Relaxed structures from a DFT study of Ti on Ga's site at the perfect basal screw dislocation in GaN (P63mc)

They can include metastable forms and reference structures, such as a clean host or a free molecule. Learned potentials proposed many of the starting structures, and made any amorphous part.

The defect in the dipole's cell (Ga287N288Ti, charge +1), relaxed in r2SCAN:
576
Lattice="16.6421 -15.5336 1.5917 16.5744 15.5336 -1.592 0 0 12.7345" pbc="T T T"
N 23.268 7.444 -0.695
Ga 10.368 8.077 -0.62
N 12.209 7.448 -0.472
Ga 21.43 8.096 -0.522
N 21.436 10.045 -0.498
Ga 12.215 10.662 -0.48
N 21.431 4.868 -0.418
Ga 12.22 5.497 -0.417
N 17.74 7.456 -0.411
Ga 15.899 8.09 -0.399
N 15.902 10.039 -0.398
Ga 17.74 10.68 -0.396
Ga 21.404 2.922 -0.264
N 15.907 4.862 -0.317
Ga 17.739 5.508 -0.33
N 17.736 12.63 -0.319
Ga 15.899 13.264 -0.291
N 12.204 2.262 -0.186
Ga 15.891 2.914 -0.151
N 17.726 2.27 -0.148
N 15.933 -0.32 0.13
Ga 17.757 0.325 0.104
N 21.461 -0.325 0.194
Ga 12.239 0.317 0.178
N 3.859 2.276 0.211
Ga 29.747 2.912 0.201
N 17.768 -2.904 0.323
Ga 15.926 -2.271 0.297
Ga 23.273 0.324 0.305
N 12.244 -2.919 0.388
Ga 21.463 -2.282 0.425
N 10.429 -0.323 0.376
N 26.002 2.236 0.351
Ga 10.412 -2.267 0.531
N 23.3 -2.898 0.645
Ga 7.609 2.904 0.564
N 7.612 4.854 0.615
Ga 26.05 5.49 0.624
N 10.402 -5.499 0.651
Ga 23.309 -4.859 0.667
Ga 6.7 -4.844 0.935
Ga 24.202 8.09 0.877
N 27.016 -5.504 0.951
N 6.69 -2.891 0.963
Ga 24.218 2.894 0.994
N 24.216 4.839 0.963
Ga 9.443 5.488 0.968
N 9.431 7.442 0.957
Ga 27.031 -2.281 1.082
N 20.502 7.459 1.083
Ga 13.136 8.083 1.128
N 13.14 10.032 1.117
Ga 20.505 10.682 1.112
N 28.859 -2.924 1.214
Ga 4.854 -2.268 1.175
N 27.05 -0.334 1.248
N 9.393 2.249 1.243
N 13.148 4.858 1.199
Ga 20.498 5.513 1.177
N 14.977 7.451 1.192
Ga 18.661 8.096 1.174
N 18.665 10.044 1.186
Ga 14.978 10.673 1.196
Ga 6.643 0.352 1.32
N 18.665 4.869 1.267
Ga 14.982 5.501 1.262
N 14.976 12.623 1.285
Ga 18.659 13.268 1.281
N 4.837 -0.318 1.393
Ga 28.861 0.314 1.428
N 20.472 2.269 1.366
Ga 13.134 2.911 1.396
Ga 18.644 2.921 1.422
N 32.538 -0.32 1.466
Ga 1.15 0.328 1.486
N 14.969 2.268 1.455
N 15.002 -13.265 1.729
N 18.688 -0.319 1.721
Ga 14.998 0.32 1.704
Ga 20.507 0.336 1.733
Ga 18.679 -12.612 1.755
N 13.176 -0.324 1.784
N 28.811 2.259 1.781
Ga 4.793 2.927 1.843
N 18.695 -10.661 1.914
Ga 15.014 -10.031 1.923
N 15.007 -2.911 1.904
Ga 18.689 -2.271 1.907
Ga 26.989 2.907 1.945
N 13.177 -10.676 1.987
Ga 20.533 -10.022 2.002
N 15.005 -8.082 1.993
Ga 18.692 -7.441 2.01
N 18.696 -5.489 2
Ga 15.006 -4.86 1.993
N 20.53 -2.904 2.014
Ga 13.168 -2.273 1.952
N 24.302 -0.322 2.025
Ga 9.444 0.32 1.959
N 6.589 2.244 2.028
N 20.532 -8.071 2.098
Ga 13.166 -7.448 2.06
N 13.169 -5.5 2.073
Ga 20.535 -4.86 2.076
N 9.462 -8.094 2.23
N 9.462 -2.905 2.164
Ga 24.253 -2.271 2.248
N 26.991 4.847 2.176
Ga 6.662 5.489 2.196
Ga 24.236 -7.453 2.308
N 24.243 -5.494 2.279
Ga 9.471 -4.854 2.255
N 7.633 -5.492 2.504
Ga 26.083 -4.865 2.53
Ga 7.64 -2.253 2.545
N 23.269 7.441 2.488
N 26.073 -2.911 2.627
N 10.388 4.851 2.599
Ga 23.269 5.491 2.568
Ga 10.367 8.079 2.562
N 23.194 2.237 2.722
N 12.208 7.449 2.712
Ga 21.431 8.094 2.66
N 21.436 10.044 2.686
Ga 12.212 10.664 2.703
N 3.922 -2.901 2.767
Ga 29.783 -2.276 2.833
N 7.687 -0.311 2.758
Ga 26.063 0.315 2.837
Ga 10.377 2.907 2.833
N 21.429 4.875 2.767
Ga 12.22 5.498 2.767
N 17.739 7.457 2.772
Ga 15.898 8.091 2.784
N 15.901 10.04 2.786
Ga 17.739 10.681 2.787
Ga 21.397 2.929 2.919
N 15.905 4.863 2.867
Ga 17.738 5.509 2.853
N 17.734 12.631 2.864
Ga 15.896 13.265 2.893
N 29.786 -0.326 3.005
Ga 3.901 0.341 3.035
N 12.205 2.262 2.997
N 17.724 2.272 3.036
Ga 15.889 2.915 3.031
N 2.076 -0.315 3.053
Ga 31.612 0.321 3.075
N 17.756 -13.259 3.325
Ga 15.927 -12.619 3.336
N 15.926 -0.32 3.314
Ga 17.749 0.327 3.284
N 21.444 -0.322 3.378
Ga 12.24 0.317 3.361
Ga 23.242 0.353 3.439
N 3.859 2.276 3.395
Ga 29.745 2.912 3.383
N 15.935 -10.67 3.501
Ga 17.772 -10.026 3.512
N 17.767 -2.905 3.506
Ga 15.926 -2.27 3.48
N 26 2.243 3.533
N 21.462 -10.655 3.595
Ga 12.252 -10.034 3.602
N 17.769 -8.076 3.595
Ga 15.928 -7.444 3.585
N 15.931 -5.494 3.586
Ga 17.768 -4.857 3.582
N 12.245 -2.919 3.571
Ga 21.46 -2.277 3.606
N 10.43 -0.323 3.559
N 12.237 -8.086 3.659
Ga 21.464 -7.444 3.705
N 21.469 -5.489 3.684
Ga 12.242 -4.865 3.67
Ga 10.412 -2.267 3.714
Ga 7.609 2.904 3.747
Ga 10.398 -7.449 3.808
N 10.402 -5.499 3.834
Ga 23.307 -4.853 3.848
N 23.298 -2.892 3.829
N 7.612 4.855 3.798
Ga 26.052 5.496 3.807
N 23.301 -8.089 3.878
N 27.013 -5.501 4.134
Ga 6.7 -4.844 4.118
N 6.69 -2.892 4.147
N 9.43 7.444 4.14
Ga 24.201 8.09 4.058
Ga 24.223 2.913 4.173
N 24.219 4.854 4.15
Ga 9.443 5.489 4.151
Ga 27.024 -2.274 4.26
N 20.501 7.463 4.267
Ga 13.136 8.085 4.311
N 13.138 10.035 4.301
Ga 20.505 10.682 4.294
N 28.853 -2.92 4.397
Ga 4.854 -2.268 4.359
N 27.035 -0.327 4.424
N 9.393 2.249 4.426
N 13.148 4.859 4.382
Ga 14.981 5.502 4.446
Ga 20.496 5.519 4.358
N 14.976 7.452 4.376
Ga 18.66 8.098 4.357
N 18.665 10.046 4.37
Ga 14.977 10.674 4.379
Ga 6.644 0.352 4.503
N 18.663 4.872 4.451
N 14.972 12.624 4.468
Ga 18.659 13.268 4.464
N 4.838 -0.318 4.577
Ga 28.85 0.315 4.607
N 14.97 2.269 4.639
N 20.464 2.275 4.552
Ga 13.134 2.911 4.58
Ga 18.638 2.925 4.605
N 32.533 -0.319 4.65
Ga 1.147 0.328 4.67
N 15 -13.265 4.912
Ga 18.679 -12.612 4.939
N 18.676 -0.319 4.904
Ga 14.997 0.321 4.889
Ga 20.486 0.342 4.904
N 13.175 -0.324 4.968
N 28.808 2.26 4.965
Ga 4.794 2.927 5.027
N 18.696 -10.661 5.098
Ga 15.014 -10.032 5.106
N 15.007 -2.91 5.088
Ga 13.168 -2.272 5.136
Ga 18.686 -2.271 5.09
Ga 9.445 0.32 5.142
Ga 26.987 2.909 5.124
N 13.177 -10.676 5.171
Ga 20.533 -10.021 5.186
N 15.005 -8.082 5.177
Ga 13.166 -7.447 5.243
Ga 18.692 -7.441 5.194
N 18.695 -5.488 5.184
Ga 15.006 -4.86 5.176
N 20.528 -2.903 5.198
N 24.298 -0.315 5.219
N 6.589 2.244 5.211
N 20.532 -8.07 5.282
N 13.169 -5.5 5.257
Ga 20.534 -4.859 5.257
N 9.463 -2.905 5.347
N 9.463 -8.09 5.414
Ga 9.471 -4.853 5.438
Ga 24.25 -2.262 5.431
N 26.992 4.849 5.36
Ga 6.662 5.489 5.38
Ga 24.236 -7.45 5.49
N 24.241 -5.49 5.463
N 7.633 -5.492 5.687
Ga 26.081 -4.862 5.712
Ga 7.64 -2.253 5.728
Ga 23.268 5.501 5.749
N 23.268 7.448 5.672
Ga 10.366 8.081 5.746
N 26.069 -2.906 5.81
N 10.388 4.851 5.783
Ga 21.43 8.097 5.844
N 3.922 -2.901 5.95
N 7.688 -0.31 5.941
N 23.183 2.258 5.912
N 12.207 7.45 5.895
N 21.436 10.046 5.87
Ga 12.211 10.666 5.887
Ga 29.778 -2.276 6.016
Ga 26.049 0.321 6.015
Ga 10.377 2.907 6.016
N 21.427 4.884 5.95
Ga 12.22 5.498 5.95
Ga 17.738 5.511 6.037
N 17.739 7.458 5.956
Ga 15.898 8.091 5.968
N 15.901 10.041 5.968
Ga 17.74 10.681 5.971
N 17.735 12.631 6.047
Ga 21.385 2.944 6.1
N 15.906 4.864 6.051
Ga 15.897 13.265 6.075
N 2.077 -0.315 6.235
N 29.773 -0.325 6.188
Ga 3.901 0.341 6.218
N 12.205 2.262 6.181
N 17.725 2.274 6.223
Ga 15.889 2.915 6.217
Ga 31.605 0.32 6.258
N 17.755 -13.259 6.509
Ga 15.925 -12.619 6.519
N 15.926 -0.32 6.5
Ga 12.239 0.317 6.545
Ga 17.748 0.328 6.47
N 21.423 -0.323 6.552
Ga 23.187 0.388 6.56
N 3.859 2.276 6.578
Ga 29.742 2.911 6.565
N 15.935 -10.67 6.685
Ga 17.772 -10.026 6.696
N 17.767 -2.903 6.691
Ga 15.925 -2.27 6.665
N 10.43 -0.323 6.743
N 25.993 2.246 6.717
N 21.462 -10.655 6.779
Ga 12.253 -10.033 6.786
N 12.237 -8.085 6.842
N 17.768 -8.075 6.779
Ga 15.928 -7.444 6.768
N 15.931 -5.493 6.77
Ga 17.768 -4.856 6.766
N 12.245 -2.918 6.755
Ga 21.457 -2.277 6.787
Ga 21.464 -7.443 6.888
N 21.469 -5.485 6.868
Ga 12.242 -4.864 6.854
Ga 10.412 -2.267 6.898
Ga 7.609 2.904 6.931
Ga 10.399 -7.446 6.991
N 10.402 -5.497 7.017
Ga 23.308 -4.852 7.032
N 23.299 -2.883 7.018
N 7.612 4.855 6.982
Ga 26.055 5.501 6.989
N 23.301 -8.087 7.061
Ga 24.202 8.093 7.242
N 27.012 -5.497 7.317
Ga 6.7 -4.844 7.301
N 6.69 -2.891 7.33
Ga 24.226 2.931 7.35
N 24.219 4.864 7.332
Ga 9.443 5.489 7.334
N 9.43 7.444 7.323
Ga 27.017 -2.276 7.442
Ga 4.854 -2.268 7.542
Ga 20.497 5.52 7.545
N 20.501 7.463 7.453
Ga 13.136 8.084 7.494
Ga 18.66 8.098 7.541
N 13.139 10.034 7.482
Ga 20.504 10.683 7.478
N 28.848 -2.916 7.582
N 27.008 -0.324 7.616
N 9.392 2.249 7.61
N 13.148 4.859 7.566
N 18.666 4.872 7.635
Ga 14.981 5.502 7.63
N 14.977 7.452 7.56
N 18.665 10.046 7.553
Ga 14.978 10.674 7.562
Ga 18.659 13.269 7.647
Ga 6.644 0.352 7.686
N 20.471 2.277 7.739
N 14.975 12.624 7.651
N 4.837 -0.318 7.76
N 32.534 -0.319 7.83
Ga 28.844 0.314 7.793
N 14.969 2.269 7.824
Ga 13.134 2.912 7.763
Ga 18.638 2.926 7.792
Ga 1.148 0.328 7.852
N 14.997 -13.265 8.096
Ga 18.678 -12.612 8.123
N 18.684 -0.317 8.092
Ga 14.997 0.321 8.075
Ga 20.491 0.347 8.085
N 28.804 2.258 8.148
N 13.176 -0.323 8.153
Ga 4.793 2.927 8.21
N 18.695 -10.661 8.282
Ga 15.013 -10.032 8.29
N 15.007 -2.91 8.273
Ga 13.168 -2.272 8.32
Ga 18.686 -2.27 8.275
Ga 9.444 0.32 8.326
Ga 26.986 2.911 8.305
N 13.176 -10.677 8.355
Ga 20.533 -10.021 8.369
N 15.005 -8.082 8.36
Ga 13.166 -7.447 8.427
Ga 18.691 -7.44 8.377
N 13.169 -5.5 8.441
N 18.696 -5.487 8.367
Ga 15.006 -4.86 8.36
Ga 20.534 -4.86 8.443
N 20.53 -2.897 8.383
N 6.589 2.245 8.395
N 20.532 -8.07 8.465
N 9.463 -2.904 8.531
N 24.244 -0.312 8.481
N 26.99 4.848 8.543
N 9.464 -8.087 8.597
N 24.241 -5.49 8.646
Ga 9.471 -4.852 8.622
Ga 24.24 -2.294 8.631
Ga 6.662 5.489 8.563
Ga 24.236 -7.452 8.673
N 7.633 -5.49 8.871
Ga 26.082 -4.864 8.897
Ga 7.64 -2.253 8.912
Ga 23.269 5.504 8.932
N 23.268 7.449 8.856
Ga 10.367 8.078 8.929
N 26.065 -2.902 8.997
N 10.388 4.851 8.966
Ga 21.43 8.099 9.029
N 3.922 -2.9 9.133
N 7.687 -0.31 9.125
N 23.211 2.229 9.089
N 21.434 4.874 9.135
Ga 12.22 5.498 9.134
N 12.208 7.449 9.078
N 17.74 7.457 9.14
N 21.436 10.047 9.054
Ga 12.216 10.663 9.07
Ga 29.782 -2.275 9.198
Ga 26.101 0.321 9.24
Ga 10.377 2.907 9.2
N 15.906 4.864 9.235
Ga 17.739 5.51 9.222
Ga 15.898 8.091 9.152
N 15.902 10.04 9.152
Ga 17.74 10.681 9.155
N 17.735 12.631 9.231
Ga 21.392 2.936 9.288
Ga 15.898 13.265 9.259
N 2.076 -0.315 9.418
N 29.781 -0.325 9.366
Ga 3.901 0.341 9.401
Ga 31.61 0.321 9.438
N 12.204 2.262 9.365
N 17.725 2.273 9.406
Ga 15.889 2.915 9.4
N 17.755 -13.259 9.692
Ga 15.925 -12.619 9.702
N 15.93 -0.319 9.684
N 21.494 -0.309 9.726
Ga 12.239 0.317 9.729
Ga 17.753 0.329 9.657
Ga 29.743 2.912 9.749
Ga 15.925 -2.27 9.849
N 3.859 2.276 9.761
N 15.935 -10.67 9.868
Ga 17.772 -10.026 9.879
N 12.245 -2.918 9.939
N 17.767 -2.904 9.874
N 10.429 -0.323 9.927
Ti 23.291 0.398 9.895
N 25.997 2.242 9.906
N 21.462 -10.655 9.962
Ga 12.253 -10.033 9.969
N 12.237 -8.085 10.026
N 17.769 -8.075 9.962
Ga 15.928 -7.444 9.952
N 15.931 -5.494 9.954
Ga 12.242 -4.864 10.038
Ga 17.768 -4.857 9.95
Ga 21.461 -2.295 9.974
Ga 21.462 -7.447 10.072
N 21.467 -5.489 10.052
Ga 10.412 -2.267 10.082
Ga 7.609 2.904 10.114
N 23.301 -8.088 10.244
Ga 10.399 -7.445 10.175
N 10.402 -5.497 10.201
Ga 23.307 -4.866 10.222
N 23.295 -2.903 10.209
N 7.612 4.855 10.165
Ga 26.058 5.499 10.174
Ga 24.201 8.092 10.428
N 27.015 -5.5 10.499
Ga 6.7 -4.843 10.486
N 6.69 -2.891 10.514
N 24.217 4.861 10.514
Ga 9.444 5.487 10.518
N 9.432 7.442 10.507
Ga 27.032 -2.279 10.633
Ga 24.238 2.941 10.563
N 20.502 7.46 10.635
Ga 4.854 -2.268 10.726
N 13.148 4.858 10.749
Ga 20.499 5.516 10.73
N 14.977 7.451 10.743
Ga 13.136 8.083 10.678
Ga 18.661 8.097 10.725
N 13.14 10.032 10.667
N 18.665 10.045 10.737
Ga 14.979 10.672 10.746
Ga 20.504 10.683 10.663
N 28.859 -2.922 10.764
N 27.057 -0.332 10.806
N 9.392 2.249 10.794
N 18.667 4.869 10.818
Ga 14.982 5.502 10.813
N 14.978 12.622 10.835
Ga 18.659 13.269 10.831
N 4.837 -0.318 10.944
Ga 6.644 0.352 10.87
N 20.472 2.266 10.917
Ga 13.134 2.911 10.947
N 32.536 -0.319 11.013
Ga 1.149 0.328 11.035
Ga 28.869 0.315 10.982
N 14.969 2.269 11.007
Ga 18.642 2.921 10.975
N 14.998 -13.265 11.278
Ga 18.678 -12.612 11.306
N 13.176 -0.324 11.336
N 18.7 -0.32 11.269
Ga 14.998 0.321 11.257
Ga 20.511 0.337 11.297
N 28.813 2.259 11.333
Ga 4.793 2.927 11.394
N 13.176 -10.677 11.538
N 18.695 -10.661 11.465
Ga 15.014 -10.032 11.473
N 15.005 -8.082 11.544
Ga 15.006 -4.86 11.544
N 15.007 -2.911 11.456
Ga 13.168 -2.272 11.504
Ga 18.687 -2.273 11.458
Ga 9.444 0.32 11.51
Ga 26.994 2.904 11.504
Ga 20.532 -10.022 11.553
N 20.532 -8.072 11.649
Ga 13.166 -7.448 11.611
Ga 18.692 -7.441 11.561
N 13.169 -5.5 11.624
N 18.696 -5.488 11.551
Ga 20.534 -4.861 11.628
N 20.529 -2.899 11.564
N 24.334 -0.332 11.591
N 6.589 2.244 11.578
N 9.462 -2.905 11.715
N 26.991 4.845 11.726
Ga 6.662 5.488 11.748
N 9.463 -8.09 11.781
N 24.245 -5.496 11.832
Ga 9.471 -4.853 11.807
Ga 24.266 -2.284 11.809
Ga 24.237 -7.455 11.859
N 7.633 -5.491 12.055
Ga 26.087 -4.871 12.082
Ga 7.639 -2.253 12.096
N 10.388 4.851 12.15
Ga 23.266 5.497 12.125
N 26.082 -2.918 12.18
N 23.2 2.207 12.249
N 3.922 -2.9 12.317
N 7.687 -0.31 12.309
Ga 29.785 -2.278 12.385
Ga 26.082 0.305 12.41
Ga 10.377 2.906 12.383
N 2.076 -0.315 12.602
N 29.791 -0.328 12.556
Ga 3.901 0.341 12.585
Ga 31.616 0.32 12.626
N 17.755 -13.259 12.875
Ga 15.925 -12.619 12.885
N 15.935 -10.67 13.052
N 21.462 -10.656 13.146
Ga 17.772 -10.026 13.063
N 17.768 -8.076 13.146
Ga 15.928 -7.444 13.136
N 15.931 -5.494 13.137
Ga 17.768 -4.857 13.134
Ga 12.253 -10.034 13.154
N 12.236 -8.086 13.21
N 21.469 -5.489 13.235
Ga 12.242 -4.865 13.222
Ga 21.464 -7.446 13.256
N 23.301 -8.09 13.429
Ga 10.398 -7.448 13.361
